## Cs2TiBrICl4 (space group #107), (100)-oriented surface, film thickness 3.7 Å
B3LYP results
theoretical lowest direct bandgap: 3.115 eV

## AgCuGa2O4 (space group #187), (11-20)-oriented surface, film thickness 6.0 Å
GGA-PBEsol results
E_vac − E_VBM: 4.9 eV

## Sn2Si4C3Ge3 (space group #156), neutral Si vacancy (site 2 of 4), 36-atom host supercell
GGA-PBEsol results
DOS near EF (about ±0.4 eV): 0.184 states/eV per atom

## Hf3ZrC2N2 (space group #25)
r²SCAN results
lattice constant a: 3.250 angstrom
unit-cell parameter b: 4.580 angstrom
lattice parameter c: 6.522 angstrom

## TaNb2CN2 (space group #44)
r²SCAN results
DOS near EF (about ±0.2 eV): 0.345 states/eV per atom

## CoNi3GeSi3 (space group #6)
DFT-LDA results
DOS near EF (about ±0.4 eV): 0.295 states/eV per atom

## MoSi3C4 (space group #156), (11-20)-oriented surface, film thickness 6.2 Å
r²SCAN results
remark: doubtful: it includes the strain energy of another functional's geometry
surface energy γ: 2.4 J/m^2

## TaWS2Se2 (space group P3m1), neutral Ta vacancy, 24-atom cell
r2SCAN+D3(BJ) results
average outward relaxation of the first-neighbor shell around the defect: 0.045 angstrom
maximum displacement of a host atom from its unrelaxed position: 0.160 angstrom

## Zn2ZrTiO6 (space group #12)
PBE0+D3(BJ)-ATM results
theoretical bandgap energy: 4.6 eV

## SrCaC2O6 (space group #26)
GGA-PBE results
formation energy: -2.3 eV atom⁻¹

## AlInO3 (space group #161)
r²SCAN results
remark: doubtful: it includes the strain energy of another functional's geometry
E_mix (ref. In2O3 and Al2O3, both R-3c): 51.73 meV/atom

## MgZn5O6 (space group #146), neutral O vacancy (site 3 of 4), 24-atom simulation cell, with respect to the elemental phases
MACE-MPA-0 (machine-learned potential) results
defect formation energy: 4.8 eV

## Co4NiSi10 (space group #2)
r²SCAN results
DOS near EF (about ±0.4 eV): 0.272 states/eV per atom

## Mg4In8Sb3As (space group #8)
WC results
volume: 26 Å3/atom

## AuSn4 (space group #15), neutral N in an interstitial position, 30-atom simulation cell, with respect to the elemental phases
GGA-PBE results
remark: doubtful: it includes the strain energy of another functional's geometry
defect formation energy: 1.4 eV

## In2Ga3PAs4 (space group #119), (100)-oriented surface, film thickness 6.1 Å
PBE+D3(BJ) results
CBM depth below vacuum: 4.7 eV

## IrCuAl4 (space group R-3m), Fe substituting for Ir, 1 in 4
GGA-PBEsol results
remark: doubtful: it includes the strain energy of another functional's geometry
substitution energy E_sub: 1.9 eV

## Be12Pt (space group I4/mmm), neutral Be vacancy (site 2 of 3), 52-atom cell, Pt-rich
GGA-PBE results
defect formation energy: 0.1 eV

## CsCl-type MgLu, neutral Lu vacancy, 32-atom host supercell, Mg-rich regime
PET-MAD-S 1.6 (machine-learned potential) results
defect formation energy: 1.4 eV

## tetragonal AgO, (001)-oriented surface, film thickness 11.5 Å
GGA-PBE results
E_vac − E_VBM: 5.8 eV

## CdZn3S2Se2 (space group #156)
r²SCAN results
formation energy: -0.9 eV atom⁻¹

## Sc2InAlGaN5 (space group #8)
vdW-DF-cx results
remark: doubtful: it includes the strain energy of another functional's geometry
formation energy: -1.3 eV atom⁻¹

## scheelite-type HfGeO4, neutral Hf vacancy, 24-atom host supercell
GGA-PBE results
cell spin magnetic moment: 4 Bohr magnetons
largest on-site spin moment: 0.669 Bohr magnetons

## willemite-II Si3N4
RPBE results
theoretical largest Eg near the Fermi energy: 4.098 eV
theoretical energy gap between occupied and unoccupied states: 4.098 eV
measured: Si3N4 (amorphous): band gap = 5.0 eV (approximate value)